{"compound": "an extra Zr atom in amorphous Cu50Zr50", "system": "relaxed from the largest voids, mean over sites", "method": "RPBE on r2SCAN geometries", "remark": "the same calculation in r2SCAN missed its lab check; a learned potential made the glass; single hops understate the barrier to diffusion", "minimum single-hop barrier [eV]": 1.14}